Calculated properties

With r2SCAN, we obtain for InPd$_4$Pt$_2$ (100) (space group No. 12) (8.6 Å film) a surface energy per unit area of 1.9 J/m². With r²SCAN+rVV10, we obtain for ZnAgMn (110) (space group No. 129) (5.9 Å film) a surface energy per unit area of 1.9 J/m². Calculations on a neutral arsenic-site vacancy in Ir$_6$SrSiAs$_3$ (space group No. 187) (33-atom cell) with r²SCAN+SOC yield a mean density of states in a window of roughly ±0.4 eV centred on E$_F$ of 0.408 states/eV per atom. Calculations on a neutral magnesium-site vacancy (next to 12 Mg) in HfMg$_{14}$Ca (space group No. 187) (32-atom cell, from the pure elements) with PBEsol yield an E$_f$ of 0.8 eV. With r2SCAN, we obtain for ZnMg$_5$ (11-20) (space group No. 187) (9.4 Å film) a workfunction of 3.5 eV. With r²SCAN0, we obtain for KNaGdTaO5 (space group P4/nmm) a theoretical largest eigenvalue gap in the neighborhood of the Fermi level of 5.889 eV, a theoretical energy gap between occupied and unoccupied states of 5.889 eV and a highest spin moment of any atom of 6.974 μB. Calculations on a neutral copper-site vacancy (site 4 of 4) in In$_3$Cu$_8$Ag (space group No. 156) (36-atom cell, from the pure elements) with HSE06 (remark: doubtful: it includes the strain energy of another functional's geometry) yield an E$_f$ of 0.8 eV. Calculations on AgCl (100) (space group No. 136) (3.5 Å film) with mTASK yield an ionization potential of 5.1 eV. In experiments on AgCl (Fm-3m), the ionisation energy is 6 eV (photoemission threshold). Calculations on Ir$_3$Se$_2$Te$_4$ (110) (space group No. 12) (7.7 Å film) with BLYP (remark: doubtful: it includes the strain energy of another functional's geometry) yield a surface energy per unit area of 0.8 J/m². With HSEsol, we obtain for a neutral palladium-site vacancy (next to 3 Si) in Pd$_3$Sr$_3$Si (space group No. 2) (28-atom cell) a mean density of states in a window of roughly ±0.4 eV centred on E$_F$ of 0.402 states/eV per atom. Calculations on an indium dopant on a lead site in PbNaCsF$_6$ (space group No. 149) (25% In) with HSE06 (remark: doubtful) yield a theoretical largest eigenvalue gap in the neighborhood of the Fermi level of 3.007 eV. With HSE06, we obtain for Al$_3$CuMg$_3$Ge$_2$ (10-10) (space group No. 189) (11.6 Å film) a theoretical electronic band gap of 0.0 eV. With r2SCAN, we obtain for Ni$_5$Ta$_2$ (110) (space group No. 72) (11.0 Å film) an average distance from each atom to its closest neighbor of 2.431 Å, a film thickness (nucleus to nucleus) of 9.657 Å and a min. internuclear distance of 2.366 Å. Calculations on an isolated sheet of Zn$_2$PbSrO$_2$S$_2$ (space group No. 156) (1 layer) with r²SCAN+rVV10 (remark: doubtful) yield a CBM depth below vacuum of 5.8 eV. Calculations on SnHgK$_2$Se$_4$ (100) (space group No. 121) (12.0 Å film) with HISS yield a theoretical smallest direct gap of 2.966 eV. Calculations on Sn$_2$Se$_3$ (10-11) (space group No. 167) (5.8 Å film) with PBEsol yield an average distance from each atom to its closest neighbor of 2.606 Å, a film thickness (nucleus to nucleus) of 4.266 Å and a min. internuclear distance of 2.518 Å. With r2SCAN, we obtain for GaNb$_2$C MAX phase an a of 3.138 Å, a cell length c of 13.55 Å, a ρ$_{calc}$ of 7.690 g/cm³, an average distance from each atom to its closest neighbor of 2.345 Å and a min. internuclear distance of 2.186 Å. Experiment gives it a = 3.13 Å (H phase (Cr2AlC type)) and a density of 7.73 g/cm³. Calculations on V$_2$MgO$_6$ (001) (space group No. 15) (5.4 Å film) with PBEsol yield a CBM depth below vacuum of 4.6 eV. Calculations on Sn$_2$PN$_3$ (space group No. 4) with WC yield a mean density of states in a window of roughly ±0.4 eV centred on E$_F$ of 0.144 states/eV per atom. With PET-MAD-S 1.6+D3(BJ) (machine-learned potential), we obtain for an isolated sheet of PdPS (space group No. 60) (1 layer) a cleavage energy E$_{cl}$ of 0.5 J/m². Calculations on In$_2$STe$_2$ (100) (space group No. 44) (8.7 Å film) with r²SCAN+D4 yield an ionization potential of 5.7 eV. With PBEsol, we obtain for a neutral carbon-site vacancy (site 2 of 3) in Ti$_5$ZrC$_6$ (space group No. 164) (48-atom cell) a mean density of states in a window of roughly ±0.4 eV centred on E$_F$ of 0.206 states/eV per atom. With r²SCAN+D3(BJ), we obtain for the (110) surface of CuGeP2 (space group I-42d) (5.6 Å film) a mean density of states in a window of roughly ±0.2 eV centred on E$_F$ of 0.618 states/eV per atom. Calculations on ordered Ta$_{0.75}$Nb$_{0.25}$Se$_2$ (space group No. 160) with rev-vdW-DF2 yield a theoretical electronic band gap of 0.0 eV.